Calculated properties

C (space group Fd-3m), interstitial C next to interstitial H, charge +1, Cs symmetry, local vibrational mode: the 2nd highest of 6 found about its light atoms; r2SCAN; KE(defect H)/KE(mode): 0.40; fractional contribution to the mode kinetic energy from one C neighbor 1.30 Å from the defect's C: 0.32; KE(defect C)/KE(mode): 0.23; tilt of the defect H atom's oscillation direction away from ⟨100⟩: 11 degrees
acid hydrolysis of the Al–As bond in the AlAs cluster model AlCl2(H2O)-AsH2 by aqueous H3O⁺, 3 further explicit waters, etchant at 1 mol/L, hydrolysis; ωB97M-V/SMD//B3LYP-D4 (remark: this method missed its lab check; the change with temperature is unreliable; the metal has fewer neighbors than in many solids, so may react far more easily than its film; the metal may hold too few waters; ωB97M-V's barriers on metals are below measured ones); maximum Gibbs energy rise from the reactants or any minimum to a later transition state at 80 °C: 56.7 kJ mol⁻¹; log10 k (Eyring, per bond, k in s⁻¹, 80 °C, 1 M etchant): 4.5; maximum Gibbs energy rise from the reactants or any minimum to a later transition state at 160 °C: 73.1 kJ mol⁻¹; log10 k (Eyring, per bond, k in s⁻¹, 160 °C, 1 M etchant): 4.1
clean (111) surface of copper, HfCl4 adsorbed on a full inhibitor layer of ethanethiol (bound by EtSH → C2H5S* + ½ H2; 6.1 per nm²), less one molecule per cell,, 1.48 nm² cell; r²SCAN+rVV10 (remark: the inhibitors move aside, over an unknown barrier); shortest distance from the molecule's Cl to the surface's Cu: 2.57 angstrom; d(Hf_mol···S_inh), shortest: 2.68 angstrom; precursor Hf height above the top non-hydrogen atom of the undisturbed layer: -0.6 angstrom; Bader charge of the adsorbate: -0.18 e
gaseous MnI2, name: manganese diiodide; ωB97M-V//ωB97X-D3(BJ) (remark: spin-contaminated); cation energy change on optimisation from the neutral molecule's geometry: -0.22 eV
diamond cubic Si (space group Fd-3m), Cu on Si's site; HSE06 (remark: this method missed its lab check on levels); E_ZPL (electron capture, initial charge 0): 0.63 eV; lattice reorganization energy λ (e⁻ capture, initial q = 0): 0.20 eV; average phonon energy for electron capture in charge state 0: 37 meV; lower limit of the Huang-Rhys parameter for electron capture at q = 0: 5.4; classical barrier for nonradiative electron capture in the 0 charge state: 0.24 eV; free-to-bound emission peak (radiative electron capture, initial q = 0): 0.43 eV
a free-standing (10-10) film of 6 cation layers cut from wurtzite (P63mc) GaN, 2×1 cell, with 1 NH3 taken up on each face per 33 Å² cell; LDA on r²SCAN+rVV10 geometries (remark: not checked against measurements); specific surface energy (mean of both faces, relative to the crystal and free NH3 at 0 K): 0.81 J/m2; ΔE vs. bulk WZ (P63mc) + free NH3 at 0 K: 139.0 meV per cation; E_ads per NH3 on the clean slab (negative if exothermic): -2.283 eV
a-SiO2 with a surface OH coverage of 4.1 per nm², reaction Ru(PhEt)(Et-chd) → Ru(PhEt)* + Et-chd (Ru(PhEt)(Et-chd) = (1-ethyl-1,4-cyclohexadiene)(ethylbenzene)ruthenium) at a full inhibitor layer of butylphosphonic acid (bound by BuPO3H2 + OH* → PC4H10O3* + H2O; 3.4 per nm²), less one molecule per cell,, 1.45 nm² cell; rev-vdW-DF2//r²SCAN+rVV10 (remark: not checked against measurements; from a constrained structure, not a true saddle; one patch of a glass that a learned potential made; the constraint may raise the top; the slab has a lower form; the true top may be higher); transition-state energy relative to the separated reactants: 2.53 eV; barrier height measured from the adsorbed state: 3.43 eV; change in transition-state energy on inhibition, inhibited minus uninhibited, most favourable site on each surface: 2.13 eV
formation of the neutral complex [Ni(C5H7NO4)(H2O)3] from [Ni(H2O)6]²⁺ and C5H7NO4²⁻ with release of 3 H2O in aqueous solution, ligand, in any protonation state: L-glutamate; ωB97M-V/SMD//B3LYP-D4 with no outer waters (remark: this method missed its lab check; the method's mean absolute error on like measurements is 8.1 log units); decadic logarithm of the complexation constant at 25 °C: 21.9; standard Gibbs free energy change for the reaction at 25 °C: -124.7 kJ mol⁻¹
low-density a-InGaZnO4 (ρ = 5.24 g/cm³), O atom (bonded to 1 In, 1 Ga and 1 Zn; 3.32 Å from the defect) at an O vacancy (charge +2; the missing O was bonded to 1 In, 1 Ga and 1 Zn; nearest metals In at 2.2 Å, Zn at 2.7 Å, Ga at 2.8 Å, Zn at 3.0 Å and Zn at 3.2 Å); LAK on r²SCAN geometries (remark: such values missed their lab check; a learned potential made the glass); NQCC C_Q for ¹⁷O: 4.28 MHz
amorphous Ga-Zn mixed oxide with a molar Ga-to-Zn ratio of 5:1, Ga atom (with a share of the trapped electrons; neighbours O at 1.88, 1.93 and 1.94 Å; nearest metal Ga at 2.47 Å; 2.36 Å from the defect) at interstitial H (charge -1; as a hydroxyl; nearest metals Ga at 2.4 Å, Ga at 2.4 Å, Zn at 2.9 Å, Ga at 2.9 Å and Ga at 3.3 Å); r2SCAN (remark: a learned potential made the glass; metals trap two of the electrons, and in HSE06 such forms are almost never as stable as charge +1); excess s-electron population in the atomic sphere over that of the same atom in the absence of the defect: 0.13
Σ5 (430)/(100)[001] asymmetric tilt grain boundary in rock-salt TiN; r²SCAN + Landauer transport (remark: this method missed its lab check on pure metals' clean boundaries; may not be converged); areal resistance: 1.78 fΩ m²; average probability that an electron coming from the (430) grain is reflected: 69.6 %; average probability that an electron coming from the (100) grain is reflected: 66.3 %; area-normalised Landauer conductance, G/A: 0.3810 ×10¹⁵ S/m²
isolated neutral Ir–Hg diatomic system, lowest electronic state found, head-on collision, by centre-of-mass energy; scalar-relativistic r²SCAN (remark: not checked against measurements); closest-approach distance at 300 eV: 1.033 angstrom; closest-approach distance at 1000 eV: 0.788 angstrom; closest-approach distance at 3000 eV: 0.594 angstrom
Mo5 cluster on Co(0001), unreacted with the surface; RPBE (remark: the same calculation in r2SCAN+rVV10 missed its lab check; rests on an intact structure that is metastable against reacting with the surface); energy of the heaped or upright form less the flat-lying form: 0.50 eV
a-ZrO2/a-Al2O3 interface with a nearby oxygen vacancy, 0.1 Å into the amorphous Al2O3 from interface 1, at a site bonded to 1 Al + 2 Zr; HISS (remark: one site in one model; one charge is only metastable; the glass itself may hold the carrier; the defect moves or rebonds away from this site; a nearby site is lower; a lower state of another sort isn't counted; the same calculation in HSE06 missed its lab check); +1/0 CTL referenced to the VBM of amorphous ZrO2: 6.20 eV
appearance of Cl⁺ from gaseous GeH2FCl under electron impact (co-products: GeH2F + 2 e⁻); r²SCAN-D4//ωB97X-D3(BJ) (remark: not checked against measurements); thermochemical threshold at 0 K: 17.17 eV
isolated neutral Cl–Ba diatomic system, lowest electronic state found, relative to the separate atoms; scalar-relativistic r²SCAN (remark: not checked against measurements); interatomic potential at 0.6 Å: 957.0 eV; interatomic potential at 0.7 Å: 578.6 eV; interatomic potential at 0.8 Å: 375.7 eV; interatomic potential at 0.9 Å: 254.3 eV; interatomic potential at 1 Å: 175.2 eV; interatomic potential at 1.1 Å: 121.1 eV
LiNbO3-type TaLiO3, Mg-for-Li substitution, with the pure elements as reservoirs; rev-vdW-DF2 with HSE06 band edges (remark: not checked against measurements); defect formation enthalpy with the Fermi energy at midgap: -1.64 eV; energetically most favorable charge state, Fermi level halfway between VBM and CBM: 1 e
Ru(tmm) adsorbed on Ru(0001), tmm: trimethylenemethane; rev-vdW-DF2; minimum Ru-Ru bond length between adsorbate and surface: 2.31 angstrom; d(C_ads–Ru_surf), shortest: 2.19 angstrom; ruthenium–carbon bond length in the adsorbate: 2.12 angstrom; C–C bond length in the adsorbate: 1.47 angstrom
freestanding β-phase ZrNCl monolayer with one Zr atom replaced by N; r²SCAN+rVV10 with spin–orbit coupling (remark: one charge is never the lowest in HSE06 (negative U); such values missed their lab check); (+1/0) charge transition level above the VBM: 1.34 eV; donor ionization energy (+1/0): 0.85 eV; (+1/0) charge transition level relative to the vacuum level: -5.60 eV; acceptor ionization energy (0/−1): 0.81 eV; (0/−1) charge transition level below the CBM: 1.38 eV; (0/-1) charge transition level relative to the vacuum level: -6.14 eV
Si2CN4 (space group Aea2), As-for-C substitution, with chemical potentials relative to the elements of 0 eV for As and 0 eV for C; r²SCAN with HSE06 band edges + a polaron self-interaction correction (remark: the host itself is unstable; the chemical potentials are unsure; not converged with the cell's size; not checked against measurements); formation energy E_f of the defect with charge 0 for a Fermi level at the top of the valence band: 2.45 eV
β-Si3N4(0001) with 6.0 NH2/nm² and 6.0 NH/nm², band of the N-H stretch of weakly hydrogen-bonded NH bonded to two Si (2 modes per cell) at the reacting site before the step N-H* + Si(nPr)Cl3 → N-Si(nPr)Cl2* + HCl, 1.5 nm² cell; r²SCAN+rVV10 (remark: not checked against measurements); per-cell infrared absorption intensity for light polarized normal to the surface: 22 km/mol
wurtzite Al0.67Sc0.33N containing 4.17 at.% gadolinium relative to total cations, stress-free, one quasi-random Al30Sc16Gd2N48 cell, single domain; r2SCAN (remark: not checked against measurements); C11: 295 GPa; C12: 145 GPa; C13: 129 GPa; C33: 202 GPa; C44: 99 GPa
bixbyite In2O3, Co-for-In substitution, charge +1, spin 1/2, on the In site with 6 O at a mean 2.18 Å, about S6 symmetry, nucleus: In with 6 O at 2.11 to 2.22 Å, 3.82 Å from the atom with the most spin, mean of 6 alike; r²SCAN on HSE06 geometries; ¹¹⁵In nuclear quadrupole coupling constant: -139 MHz; Voronoi spin population of the atom: 0.001 electrons
Si(nPr)Cl3 adsorbed on bare Cu2O(111), coverage 0.81 per nm², reacted: split into SiC3H7Cl2 (on Cu and O) and Cl (on Cu), 1 Si-Cl bond opened; ωB97M-V//r²SCAN+rVV10 (remark: not checked against measurements; other products may be lower); reaction energy for chemisorption from the gas, with reaction at the surface (negative = exothermic): -2.83 eV
SiH/PtSi(011), Si-terminated (axes b < a < c), 1.58 nm² cell; optB88-vdW//rev-vdW-DF2 (remark: not checked against measurements); mean formation energy per adsorbate at 0.6 per nm², against SiH4(g) and H2(g): -0.19 eV; mean formation energy per adsorbate at 2.5 per nm², against SiH4(g) and H2(g): -0.37 eV; mean formation energy per adsorbate at 5.1 per nm², against SiH4(g) and H2(g): -0.36 eV; mean formation energy per adsorbate at 7.6 per nm², against SiH4(g) and H2(g): -0.37 eV; mean formation energy per adsorbate at 10.1 per nm², against SiH4(g) and H2(g): -0.38 eV; mean formation energy per adsorbate at 11.4 per nm², against SiH4(g) and H2(g): -0.29 eV
attack of two HF molecules in water that cleaves the In–O bond of In(OH)2(H2O)-OIn(OH)2(H2O) (a molecular model of In2O3), 3 further explicit waters, etchant at 1 mol/L, its parts already together, a path on which the metal first binds the new group; ωB97M-V/C-PCM//B3LYP-D4 (remark: this method missed its lab check; the metal has fewer neighbors than in many solids, so may react far more easily than its film; the metal may hold too few waters; ωB97M-V's barriers on metals are below measured ones; forms with a further bridge, which can be much lower, were left out); maximum Gibbs energy rise from the reactants or any minimum to a later transition state at 25 °C: 45.7 kJ mol⁻¹; common logarithm of the transition-state theory (TST) rate per bond per second with 1 molar pre-associated etchant at 25 °C: 4.8
hydroxylated MgO(111) (13.1 bridging OH/nm²) after OH → Cl exchange at 13.1 sites per nm², 0.92 nm² cell; r²SCAN+rVV10 (remark: a rebuilt layer, which a real surface needn't reach; from a provisional projection); ICOHP_avg,before of retained Mg–O back bonds for surface Mg that ends up bonded to 1 added Cl: -1.39 eV; mean ICOHP of the intact Mg–O back bonds after modification, for surface Mg bonded to 1 added Cl: -1.44 eV
gas-phase dissociative ionization e⁻ + nBuNH2 → NH2CH2CH2 + C2H5⁺ + 2 e⁻, parent molecule: butylamine; ωB97M-V//ωB97X-D3(BJ); thermochemical threshold at 0 K: 11.72 eV
Al0.67Sc0.33N in the zinc blende structure with calcium occupying 4.17% of the cation sites and oxygen 4.17% of the anion sites, stress-free, one quasi-random Al30Sc16Ca2N46O2 cell; r2SCAN (remark: not checked against measurements); ΔE relative to wurtzite: 127.0 meV per formula unit
aqueous GeH-Si at a corner of a ten-atom cage cut from silicon and capped with H, as on a (111) face, with Si elsewhere, before any attack on the bond shown by the dash; ωB97M-V/SMD//B3LYP-D4; Wiberg index of the scissile Ge–Si bond to the leaving group: 0.99; IAO-derived charge of the germanium center: -0.10 e; intrinsic atomic orbital (IAO) charge of the departing silicon: 0.28 e; HOMO energy: -9.390 eV; orbital energy of the possibly diffuse LUMO: 0.417 eV
the reaction Al(CH3)2Cl2* → Al(CH3)Cl2* + CH3* on Al/Rh-terminated RhAl(110); harmonic transition-state theory on rev-vdW-DF2 (remark: this method missed its lab check on barriers); log10 of the rate constant of the forward reaction in s⁻¹ at 200 °C: 10.4; log10 of the rate constant of the forward reaction in s⁻¹ at 300 °C: 10.6; log10 of the rate constant of the forward reaction in s⁻¹ at 400 °C: 10.8; common logarithm of the rate constant of the back reaction in s⁻¹ per site, at 300 °C and unit coverages: 6.4
gas-phase reaction As(NiPr2)3 → AsH(NiPr2)2 + iPrN=CMe2; ωB97M(2)//PBE0-D3(BJ) (remark: not checked against measurements); heat of reaction at 298 K (ΔH, negative if exothermic): 55.6 kJ mol⁻¹